Calculations on Au$_{24}$Ba$_{11}$CsLa$_4$Zn$_8$ (No. 191) with r2SCAN yield a surface energy of the lowest termination of the easiest face of 0.44 J/m² and a work function of the lowest termination of the easiest face of 1.91 eV.
Calculations on α-diplatinum silicide with r2SCAN yield a surface energy of the lowest termination of the easiest face of 1.53 J/m², a work function of the lowest termination of the easiest face of 5.07 eV and a share of Pt in the easiest face as seen from above of 69 %.
Calculations on CsPt$_4$Te$_2$ (No. 65) with r2SCAN yield a surface energy of the lowest termination of the easiest face of 0.25 J/m² and a work function of the lowest termination of the easiest face of 1.04 eV.
With r2SCAN, we obtain for BaSc6Ir6Al2Sb2 (P-4m2) a surface energy of the lowest termination of the easiest face of 0.42 J/m².
Calculations on Ac$_9$BaGe$_2$S$_8$ (No. 129) with r2SCAN yield a surface energy of the lowest termination of the easiest face of 0.35 J/m² and a work function of the lowest termination of the easiest face of 1.33 eV.
Calculations on Ca$_5$Pt$_2$ (No. 15) (element: Pt) with r2SCAN yield a surface energy of the lowest termination of the easiest face of 0.53 J/m², a work function of the lowest termination of the easiest face of 2.71 eV and a share of Pt in the easiest face as seen from above of 23 %.
With r2SCAN+rVV10, we obtain for Ac$_{11}$RaSb$_4$Te$_8$ (No. 47) a surface energy of the lowest termination of the easiest face of 0.53 J/m² and a work function of the lowest termination of the easiest face of 2.47 eV.
Calculations on La5O4Se2F2 (R-3m) with r2SCAN yield a surface energy of the lowest termination of the easiest face of 0.43 J/m² and a work function of the lowest termination of the easiest face of 2.23 eV.
With r2SCAN, we obtain for Bi$_2$Cr$_{12}$CsNb$_{16}$Si$_6$V$_9$ (No. 187) a surface energy of the lowest termination of the easiest face of 0.18 J/m² and a work function of the lowest termination of the easiest face of 1.65 eV.
With r2SCAN, we obtain for Ba2PdGe3 (P6/mmm) (element: Pd) a surface energy of the lowest termination of the easiest face of 0.57 J/m², a work function of the lowest termination of the easiest face of 2.60 eV and a share of Pd in the easiest face as seen from above of 8 %.
With r2SCAN, we obtain for Au$_{24}$Ba$_{11}$RbTh$_4$Zn$_8$ (No. 191) a surface energy of the lowest termination of the easiest face of 0.22 J/m² and a work function of the lowest termination of the easiest face of 1.95 eV.
With r2SCAN, we obtain for K3Cu2Au11 (P21/m) a surface energy of the lowest termination of the easiest face of 0.26 J/m² and a work function of the lowest termination of the easiest face of 1.35 eV.
Calculations on CsSc6Ir5PtAl2Te2 (P-4m2) with r2SCAN yield a surface energy of the lowest termination of the easiest face of 0.26 J/m² and a work function of the lowest termination of the easiest face of 1.11 eV.
Calculations on Al$_5$Ca$_6$Hf$_{17}$Sr$_2$Te$_{12}$Y$_4$ (No. 139) with r2SCAN yield a surface energy of the lowest termination of the easiest face of 0.28 J/m² and a work function of the lowest termination of the easiest face of 2.69 eV.
Calculations on LaMgPd (No. 189) with r2SCAN+rVV10 yield a surface energy of the lowest termination of the easiest face of 1.02 J/m².
With r2SCAN, we obtain for Ba$_2$LaN$_6$W$_2$ (No. 139) a surface energy of the lowest termination of the easiest face of 0.34 J/m².